DFT results

Within DFT-r2SCAN, BaGa2PbO6 (R-3) (remark: doubtful) is found to have a reciprocal of the direction-averaged inverse hole effective mass of 2.048 m_0.
Within DFT-r2SCAN, Pb2Sn2SeS2Te (Cm) (remark: doubtful) is found to have a reciprocal of the direction-averaged inverse hole effective mass of 0.127 m_0.
Within DFT (LDA), Mg2CdSn2Te5 (R3m) (remark: doubtful: the gap is so narrow that the bands may be inverted) is found to have a reciprocal of the direction-averaged inverse hole effective mass of 0.721 m_0.
Within PBEsol+U, AgCdAlTe3 (Cm) (remark: doubtful) is found to have a reciprocal of the direction-averaged inverse hole effective mass of 0.167 m_0.
Zn4Se2STe (I-42m) was studied in DFT (LDA), where its reciprocal of the direction-averaged inverse hole effective mass equals 0.239 m_0.
HgMg3STe3 (P3m1) was studied in DFT-PBEsol, where its reciprocal of the direction-averaged inverse hole effective mass equals 0.206 m_0, its shear modulus (VRH average) equals 12.32 GPa, its E_VRH equals 33.54 GPa, its c11 equals 58.35 GPa and its c12 equals 33.66 GPa.
Tl2AsF5 (I4mm) was studied in DFT (LDA), where its reciprocal of the direction-averaged inverse hole effective mass equals 2.552 m_0.
ZnIn2S2Se2 (P1) was studied in HLE17, where its reciprocal of the direction-averaged inverse hole effective mass equals 0.545 m_0.
Ba3Lu2O6 (I4/mmm) was studied in DFT-PBEsol, where its reciprocal of the direction-averaged inverse hole effective mass equals 1.698 m_0, its shear modulus (VRH average) equals 41.13 GPa, its E_VRH equals 108.1 GPa, its c11 equals 145.6 GPa and its c12 equals 96.23 GPa.
Sb2S2Se (R-3m) was studied in optB86b-vdW, where its reciprocal of the direction-averaged inverse hole effective mass equals 0.381 m_0, its shear modulus (VRH average) equals 23.19 GPa, its E_VRH equals 57.43 GPa, its c11 equals 91.14 GPa and its c12 equals 28.84 GPa.
Within DFT-r2SCAN, Ga2LuAlS6 (R3) is found to have a reciprocal of the direction-averaged inverse hole effective mass of 0.963 m_0.
Ag2ZnSiS4 (I-42m) was studied in optPBE-vdW, where its reciprocal of the direction-averaged inverse hole effective mass equals 1.098 m_0.